First-principles data

r2SCAN run on ThGaSi in #119, (100) surface, d_slab = 8.3 Å finished: electronic density of states near the Fermi level (within about 0.2 eV) = 0.574 states/eV per atom
PBEsol run on HfMoN₂ in #187, (112̄0) surface, d_slab = 7.4 Å finished: electronic density of states near the Fermi level (within about 0.2 eV) = 0.668 states/eV per atom